First-principles data

Within rev-vdW-DF2, the reaction Rh(C2H4)2(acac)* → Rh(CH3C(O)CHC(CH2)O)(C2H4)2* + H* on Rh(211) precovered with 7.9 O per nm² (1.78 nm² cell, acac: acetylacetonate) (remark: this method missed its lab check on clean surfaces' barriers; the surface itself rearranges; any barrier to entering the layer is left out) is found to have an energy of the activated complex relative to the reactant in the gas phase of -0.13 eV.
the step CH3CH(CH3)OH* → CH3CH(CH2)OH* + H* on hfac-precovered Ir(111) (1.9 hfac/nm²) (1.61 nm² cell, hfac: hexafluoroacetylacetonate) was studied in RPBE//rev-vdW-DF2 (remark: any barrier to entering the layer is left out), where its energy of the activated complex relative to the reactant in the gas phase equals 1.51 eV.
Within RPBE//rev-vdW-DF2, the elementary step CH3CH2OH* ⟶ CH3CH2O* + H* on a Ru(0001) surface precovered with 4-isopropyltoluene at 0.6 nm⁻² (1.59 nm² cell, cymene: p-cymene) (remark: any barrier to entering the layer is left out) is found to have an energy of the activated complex relative to the reactant in the gas phase of 0.81 eV.
Within optB88-vdW//rev-vdW-DF2, the reaction CH3CH2OH* → CH3CH2O* + H* on Mo(110) precovered with 2.3 (Cp) per nm² (1.75 nm² cell) (remark: the same calculation in rev-vdW-DF2 missed its lab check on clean surfaces' barriers; any barrier to entering the layer is left out) is found to have an energy of the activated complex relative to the reactant in the gas phase of -0.53 eV.
dissociation of adsorbed SiH2I2 into SiH2I* and I* on Si-terminated CoSi2(111) bearing 3.6 CO per nm² (slab area 1.12 × 10⁻¹⁴ cm² per cell) was studied in RPBE//rev-vdW-DF2 (remark: any barrier to entering the layer is left out), where its energy of the activated complex relative to the reactant in the gas phase equals 0.87 eV.